First-principles data

F-43m SiGe containing 3.7×10²⁰ cm⁻³ of N_Si defects (1.56% of Si sites) (ordered alloy, periodic array of neutral dopants, at the undoped r2SCAN lattice, no spin-orbit coupling) was studied in r²SCAN (remark: not checked against measurements), where its L-valley offset from the conduction band edge in the undoped material equals 0.421 eV and its doping-induced shift of the L valley relative to the conduction band edge equals -0.031 eV.